* H interstitial defect in a low-density amorphous InGaZnO₄ network (4.75 g cm⁻³), realization no. 5 of the 168-atom cell: HISS + transition-state theory with r2SCAN prefactors (remark: a learned potential made the glass; the activation energy is too high, to judge by measurements) log10 of the effective defect diffusivity in cm²/s at 100 °C, Fermi level at the conduction band minimum, including trapping at charge -1 -22.3, log10 of the effective defect diffusivity in cm²/s at 200 °C, Fermi level at the conduction band minimum, including trapping at charge -1 -17.8, log10 of the effective defect diffusivity in cm²/s at 300 °C, Fermi level at the conduction band minimum, including trapping at charge -1 -14.9, log10 of the effective defect diffusivity in cm²/s at 400 °C, Fermi level at the conduction band minimum, including trapping at charge -1 -12.9
* interstitial H in amorphous Ga-Zn oxide (Ga:Zn = 1:2), 156-atom sample no. 5: HISS + transition-state theory with r2SCAN prefactors (remark: a learned potential made the glass; the activation energy is too high, to judge by measurements) log10 of the effective defect diffusivity in cm²/s at 100 °C, Fermi level at the conduction band minimum, including trapping at charge -1 -28.6, log10 of the effective defect diffusivity in cm²/s at 200 °C, Fermi level at the conduction band minimum, including trapping at charge -1 -23.0, log10 of the effective defect diffusivity in cm²/s at 300 °C, Fermi level at the conduction band minimum, including trapping at charge -1 -19.3, log10 of the effective defect diffusivity in cm²/s at 400 °C, Fermi level at the conduction band minimum, including trapping at charge -1 -16.7
* H interstitial in an amorphous In-Ga mixed oxide (In:Ga = 1:1 by moles of metal), realization no. 5 of the 180-atom cell: DD-PBE0 + transition-state theory with r2SCAN prefactors (remark: a learned potential made the glass; the activation energy is too high, to judge by measurements) defect diffusivity at 100 °C in charge state +1, as log10(D in cm²/s) -19.4, defect diffusivity at 200 °C in charge state +1, as log10(D in cm²/s) -15.4, defect diffusivity at 300 °C in charge state +1, as log10(D in cm²/s) -12.8, defect diffusivity at 400 °C in charge state +1, as log10(D in cm²/s) -10.9
* O vacancy in amorphous In–Ga–Zn–O with a cation ratio In:Ga:Zn of 4:2:3, realization no. 2 of the 168-atom cell: HISS + transition-state theory with r2SCAN prefactors (remark: a learned potential made the glass; not checked against measurements) defect diffusivity at 100 °C in charge state +2, as log10(D in cm²/s) -20.3, defect diffusivity at 200 °C in charge state +2, as log10(D in cm²/s) -16.2, defect diffusivity at 300 °C in charge state +2, as log10(D in cm²/s) -13.6, defect diffusivity at 400 °C in charge state +2, as log10(D in cm²/s) -11.8
* H interstitial in an amorphous In-Ga mixed oxide (In:Ga = 1:5 by moles of metal), sample-averaged: HSE06 + transition-state theory with r2SCAN prefactors (remark: a learned potential made the glass; the activation energy is too high, to judge by measurements) defect diffusivity at 100 °C in charge state +1, as log10(D in cm²/s) -19.8, defect diffusivity at 200 °C in charge state +1, as log10(D in cm²/s) -15.8, defect diffusivity at 300 °C in charge state +1, as log10(D in cm²/s) -13.3, defect diffusivity at 400 °C in charge state +1, as log10(D in cm²/s) -11.5
* interstitial H in amorphous In-Ga-Zn-O with an In:Ga:Zn atomic ratio of 1:3:2, realization no. 6 of the 168-atom cell: HISS + transition-state theory with r2SCAN prefactors (remark: a learned potential made the glass; the activation energy is too high, to judge by measurements) log10 of the effective defect diffusivity in cm²/s at 100 °C, Fermi level at the conduction band minimum, including trapping at charge -1 -17.6, log10 of the effective defect diffusivity in cm²/s at 200 °C, Fermi level at the conduction band minimum, including trapping at charge -1 -14.1, log10 of the effective defect diffusivity in cm²/s at 300 °C, Fermi level at the conduction band minimum, including trapping at charge -1 -11.8, log10 of the effective defect diffusivity in cm²/s at 400 °C, Fermi level at the conduction band minimum, including trapping at charge -1 -10.3
* interstitial H in amorphous In-Ga-Zn-O with an In:Ga:Zn atomic ratio of 2:2:1, realization no. 6 of the 168-atom cell: r2SCAN + transition-state theory (remark: a learned potential made the glass; the activation energy is too high, to judge by measurements; corrected for the glass's own relaxation) defect diffusivity at 100 °C in charge state +1, as log10(D in cm²/s) -19.0, defect diffusivity at 200 °C in charge state +1, as log10(D in cm²/s) -15.2, defect diffusivity at 300 °C in charge state +1, as log10(D in cm²/s) -12.8, defect diffusivity at 400 °C in charge state +1, as log10(D in cm²/s) -11.1
* O vacancy in amorphous In–Ga–Zn–O with a cation ratio In:Ga:Zn of 3:2:1, realization no. 4 of the 174-atom cell: HSE06 + transition-state theory with r2SCAN prefactors (remark: a learned potential made the glass; not checked against measurements; corrected for the glass's own relaxation; a lower path may be missing) defect diffusivity at 100 °C in charge state +2, as log10(D in cm²/s) -22.4, defect diffusivity at 200 °C in charge state +2, as log10(D in cm²/s) -17.9, defect diffusivity at 300 °C in charge state +2, as log10(D in cm²/s) -15.0, defect diffusivity at 400 °C in charge state +2, as log10(D in cm²/s) -12.9
* H interstitial in an amorphous In-Zn mixed oxide (In:Zn = 2:1 by moles of metal), realization no. 8 of the 168-atom cell: DD-PBE0 + transition-state theory with r2SCAN prefactors (remark: a learned potential made the glass; the activation energy is too high, to judge by measurements; corrected for the glass's own relaxation) defect diffusivity at 100 °C in charge state +1, as log10(D in cm²/s) -17.9, defect diffusivity at 200 °C in charge state +1, as log10(D in cm²/s) -14.3, defect diffusivity at 300 °C in charge state +1, as log10(D in cm²/s) -11.9, defect diffusivity at 400 °C in charge state +1, as log10(D in cm²/s) -10.3
* O vacancy in amorphous In–Ga–Zn–O with a cation ratio In:Ga:Zn of 5:1:3, realization no. 1 of the 168-atom cell: HSE06 (relaxed in HSE06) + transition-state theory with r2SCAN prefactors (remark: a learned potential made the glass; not checked against measurements; a lower path may be missing) defect diffusivity at 100 °C in charge state +2, as log10(D in cm²/s) -19.1, defect diffusivity at 200 °C in charge state +2, as log10(D in cm²/s) -15.7, defect diffusivity at 300 °C in charge state +2, as log10(D in cm²/s) -13.4, defect diffusivity at 400 °C in charge state +2, as log10(D in cm²/s) -11.9
* interstitial H in amorphous In-Ga-Zn-O with an In:Ga:Zn atomic ratio of 1:1:2, realization no. 4 of the 162-atom cell: HSE06 + transition-state theory with r2SCAN prefactors (remark: a learned potential made the glass; the activation energy is too high, to judge by measurements) defect diffusivity at 100 °C in charge state +1, as log10(D in cm²/s) -21.6, defect diffusivity at 200 °C in charge state +1, as log10(D in cm²/s) -17.3, defect diffusivity at 300 °C in charge state +1, as log10(D in cm²/s) -14.6, defect diffusivity at 400 °C in charge state +1, as log10(D in cm²/s) -12.6
* interstitial H in amorphous In-Ga-Zn oxide (In:Ga:Zn = 3:1:1), 168-atom sample no. 4: HISS + transition-state theory with r2SCAN prefactors (remark: a learned potential made the glass; the activation energy is too high, to judge by measurements; the highest saddle's energy is only estimated) defect diffusivity at 100 °C in charge state +1, as log10(D in cm²/s) -16.4, defect diffusivity at 200 °C in charge state +1, as log10(D in cm²/s) -13.3, defect diffusivity at 300 °C in charge state +1, as log10(D in cm²/s) -11.2, defect diffusivity at 400 °C in charge state +1, as log10(D in cm²/s) -9.8
* interstitial H in amorphous In-Ga-Zn-O with an In:Ga:Zn atomic ratio of 1:4:1, realization no. 5 of the 174-atom cell: r2SCAN + transition-state theory (remark: a learned potential made the glass; the activation energy is too high, to judge by measurements) log10 of the effective defect diffusivity in cm²/s at 300 °C, Fermi level at the conduction band minimum, including trapping at charge -1 -14.0
* an O vacancy in amorphous Ga-Zn oxide (Ga:Zn = 1:1), 162-atom sample no. 2: DD-PBE0 + transition-state theory with r2SCAN prefactors (remark: a learned potential made the glass; not checked against measurements; corrected for the glass's own relaxation) defect diffusivity at 100 °C in charge state +2, as log10(D in cm²/s) -26.9, defect diffusivity at 200 °C in charge state +2, as log10(D in cm²/s) -21.6, defect diffusivity at 300 °C in charge state +2, as log10(D in cm²/s) -18.2, defect diffusivity at 400 °C in charge state +2, as log10(D in cm²/s) -15.8
* O vacancy in amorphous In–Ga–Zn–O with a cation ratio In:Ga:Zn of 10:1:1, realization no. 7 of the 177-atom cell: HSE06 + transition-state theory with r2SCAN prefactors (remark: a learned potential made the glass; not checked against measurements; the highest saddle's energy is only estimated; corrected for the glass's own relaxation) log10 of the effective defect diffusivity in cm²/s at 300 °C, Fermi level at the conduction band minimum, including trapping at charge 0 -12.3, log10 of the effective defect diffusivity in cm²/s at 400 °C, Fermi level at the conduction band minimum, including trapping at charge 0 -10.8
* interstitial H in amorphous In-Ga-Zn oxide (In:Ga:Zn = 2:1:2), 161-atom sample no. 1: HSE06 (relaxed in HSE06) + transition-state theory with r2SCAN prefactors (remark: a learned potential made the glass; the activation energy is too high, to judge by measurements) defect diffusivity at 100 °C in charge state +1, as log10(D in cm²/s) -16.1, defect diffusivity at 200 °C in charge state +1, as log10(D in cm²/s) -12.8, defect diffusivity at 300 °C in charge state +1, as log10(D in cm²/s) -10.7, defect diffusivity at 400 °C in charge state +1, as log10(D in cm²/s) -9.3
* H interstitial in an amorphous Ga-Zn mixed oxide (Ga:Zn = 5:1 by moles of metal), realization no. 8 of the 174-atom cell: HISS + transition-state theory with r2SCAN prefactors (remark: a learned potential made the glass; the activation energy is too high, to judge by measurements) log10 of the effective defect diffusivity in cm²/s at 100 °C, Fermi level at the conduction band minimum, including trapping at charge -1 -24.1, log10 of the effective defect diffusivity in cm²/s at 200 °C, Fermi level at the conduction band minimum, including trapping at charge -1 -19.2, log10 of the effective defect diffusivity in cm²/s at 300 °C, Fermi level at the conduction band minimum, including trapping at charge -1 -16.1, log10 of the effective defect diffusivity in cm²/s at 400 °C, Fermi level at the conduction band minimum, including trapping at charge -1 -13.8
* interstitial H in amorphous In-Ga-Zn-O with an In:Ga:Zn atomic ratio of 2:3:1, realization no. 6 of the 174-atom cell: HISS + transition-state theory with r2SCAN prefactors (remark: a learned potential made the glass; the activation energy is too high, to judge by measurements) defect diffusivity at 100 °C in charge state +1, as log10(D in cm²/s) -21.2, defect diffusivity at 200 °C in charge state +1, as log10(D in cm²/s) -17.1, defect diffusivity at 300 °C in charge state +1, as log10(D in cm²/s) -14.4, defect diffusivity at 400 °C in charge state +1, as log10(D in cm²/s) -12.5
* V_O defect in amorphous In-Ga oxide, In/Ga = 1/2, realization no. 6 of the 180-atom cell: HSE06 (relaxed in HSE06) + transition-state theory with r2SCAN prefactors (remark: a learned potential made the glass; not checked against measurements; corrected for the glass's own relaxation) defect diffusivity at 100 °C in charge state +2, as log10(D in cm²/s) -22.1, defect diffusivity at 200 °C in charge state +2, as log10(D in cm²/s) -17.6, defect diffusivity at 300 °C in charge state +2, as log10(D in cm²/s) -14.6, defect diffusivity at 400 °C in charge state +2, as log10(D in cm²/s) -12.6
* hydrogen interstitial in a-Ga₂O₃, realization no. 3 of the 180-atom cell: HISS + transition-state theory with r2SCAN prefactors (remark: a learned potential made the glass; the activation energy is too high, to judge by measurements) defect diffusivity at 100 °C in charge state +1, as log10(D in cm²/s) -19.9, defect diffusivity at 200 °C in charge state +1, as log10(D in cm²/s) -15.9, defect diffusivity at 300 °C in charge state +1, as log10(D in cm²/s) -13.4, defect diffusivity at 400 °C in charge state +1, as log10(D in cm²/s) -11.6
* H interstitial in an amorphous In-W mixed oxide (In:W = 14:1 by moles of metal), realization no. 1 of the 156-atom cell: HSE06 (relaxed in HSE06) + transition-state theory with r2SCAN prefactors (remark: a learned potential made the glass; the activation energy is too high, to judge by measurements) defect diffusivity at 100 °C in charge state +1, as log10(D in cm²/s) -19.0, defect diffusivity at 200 °C in charge state +1, as log10(D in cm²/s) -15.4, defect diffusivity at 300 °C in charge state +1, as log10(D in cm²/s) -13.1, defect diffusivity at 400 °C in charge state +1, as log10(D in cm²/s) -11.4
* interstitial H in amorphous In-Ga-Zn oxide (In:Ga:Zn = 4:1:1), mean over samples: HSE06 (relaxed in HSE06) + transition-state theory with r2SCAN prefactors (remark: a learned potential made the glass; the activation energy is too high, to judge by measurements) log10 of the effective defect diffusivity in cm²/s at 100 °C, Fermi level at the conduction band minimum, including trapping at charge -1 -19.4, log10 of the effective defect diffusivity in cm²/s at 200 °C, Fermi level at the conduction band minimum, including trapping at charge -1 -15.5, log10 of the effective defect diffusivity in cm²/s at 300 °C, Fermi level at the conduction band minimum, including trapping at charge -1 -13.0, log10 of the effective defect diffusivity in cm²/s at 400 °C, Fermi level at the conduction band minimum, including trapping at charge -1 -11.3
* O vacancy in amorphous In–Ga–Zn–O with a cation ratio In:Ga:Zn of 1:3:6, realization no. 4 of the 154-atom cell: HISS + transition-state theory with r2SCAN prefactors (remark: a learned potential made the glass; not checked against measurements; corrected for the glass's own relaxation) defect diffusivity at 100 °C in charge state +2, as log10(D in cm²/s) -20.0, defect diffusivity at 200 °C in charge state +2, as log10(D in cm²/s) -15.8, defect diffusivity at 300 °C in charge state +2, as log10(D in cm²/s) -13.1, defect diffusivity at 400 °C in charge state +2, as log10(D in cm²/s) -11.2
* H interstitial in an amorphous In-Zn mixed oxide (In:Zn = 5:1 by moles of metal), sample-averaged: HSE06 (relaxed in HSE06) + transition-state theory with r2SCAN prefactors (remark: a learned potential made the glass; the activation energy is too high, to judge by measurements) defect diffusivity at 100 °C in charge state +1, as log10(D in cm²/s) -17.4, defect diffusivity at 200 °C in charge state +1, as log10(D in cm²/s) -14.1, defect diffusivity at 300 °C in charge state +1, as log10(D in cm²/s) -11.9, defect diffusivity at 400 °C in charge state +1, as log10(D in cm²/s) -10.4
* interstitial H in amorphous In-Ga-Zn-O with an In:Ga:Zn atomic ratio of 2:1:3, realization no. 4 of the 162-atom cell: r2SCAN + transition-state theory (remark: a learned potential made the glass; the activation energy is too high, to judge by measurements) defect diffusivity at 100 °C in charge state +1, as log10(D in cm²/s) -17.4, defect diffusivity at 200 °C in charge state +1, as log10(D in cm²/s) -14.0, defect diffusivity at 300 °C in charge state +1, as log10(D in cm²/s) -11.8, defect diffusivity at 400 °C in charge state +1, as log10(D in cm²/s) -10.3
* H interstitial in an amorphous In-Zn mixed oxide (In:Zn = 1:1 by moles of metal), realization no. 1 of the 162-atom cell: DD-PBE0 + transition-state theory with r2SCAN prefactors (remark: a learned potential made the glass; the activation energy is too high, to judge by measurements) defect diffusivity at 100 °C in charge state +1, as log10(D in cm²/s) -16.2, defect diffusivity at 200 °C in charge state +1, as log10(D in cm²/s) -13.1, defect diffusivity at 300 °C in charge state +1, as log10(D in cm²/s) -11.2, defect diffusivity at 400 °C in charge state +1, as log10(D in cm²/s) -9.8
* interstitial H in amorphous Ga-Zn oxide (Ga:Zn = 2:1), mean over samples: HISS + transition-state theory with r2SCAN prefactors (remark: a learned potential made the glass; the activation energy is too high, to judge by measurements) log10 of the effective defect diffusivity in cm²/s at 100 °C, Fermi level at the conduction band minimum, including trapping at charge -1 -26.2, log10 of the effective defect diffusivity in cm²/s at 200 °C, Fermi level at the conduction band minimum, including trapping at charge -1 -20.9, log10 of the effective defect diffusivity in cm²/s at 300 °C, Fermi level at the conduction band minimum, including trapping at charge -1 -17.4, log10 of the effective defect diffusivity in cm²/s at 400 °C, Fermi level at the conduction band minimum, including trapping at charge -1 -14.9
* interstitial H in amorphous In-Ga-Zn-O with an In:Ga:Zn atomic ratio of 5:1:6, realization no. 4 of the 162-atom cell: r2SCAN + transition-state theory (remark: a learned potential made the glass; the activation energy is too high, to judge by measurements) defect diffusivity at 100 °C in charge state +1, as log10(D in cm²/s) -14.3, defect diffusivity at 200 °C in charge state +1, as log10(D in cm²/s) -11.6, defect diffusivity at 300 °C in charge state +1, as log10(D in cm²/s) -9.8, defect diffusivity at 400 °C in charge state +1, as log10(D in cm²/s) -8.6